Calculated properties

- Ni4Yb2AsP3 (space group Amm2, no. 38): r2SCAN average distance from As to its 5 nearest neighbors 2.375 Å
- AsSe2 (space group C2/m, no. 12): r2SCAN+D3(BJ) average distance from As to its 5 nearest neighbors 2.659 Å